DFT results

[one-shot HSE06 on r2SCAN+rVV10 orbitals and geometries] isolated slab with 6 metal-atom layers built from bulk P21/c HfO2 in the (-111) orientation, Hf-site Dy doping in the outermost metal layer, 2 Dy and 1 vacant O site per 44 Å² of film, uncapped (remark: the same calculation in r2SCAN+rVV10 missed its lab check): segregation energy from the film's middle (negative if favorable) = -1.136 eV per Dy